Simulation summary

Crystal & Space group & System & Theory & Remark & Result \\
\hline
hafnium zirconate (HfZrO$_{4}$) & Pc & Y–H complex (Y$_{Zr}$–H$_{i}$), polar orthorhombic phase, alternating Hf/Zr (001) layers, charge state +1, S = 1/2, approximately C1 symmetry & r²SCAN on HSE06 geometries & a lower, rearranged state exists & integrated spin density summed over all H sites 0.00 electrons; integrated spin density summed over all Hf sites -0.03 electrons; integrated spin density summed over all O sites 1.04 electrons; integrated spin density summed over all Y sites 0.00 electrons; integrated spin density summed over all Zr sites -0.01 electrons \\
ZrSiO4 & I41/amd & La on Zr's site next to interstitial H, charge +1, spin 1/2, about C1 symmetry & DD-PBE0 on HSE06 geometries & this charge is never the stable one & integrated spin density summed over all H sites 0.00 electrons; integrated spin density summed over all La sites 0.01 electrons; integrated spin density summed over all O sites 1.03 electrons; integrated spin density summed over all Si sites -0.01 electrons; integrated spin density summed over all Zr sites -0.02 electrons \\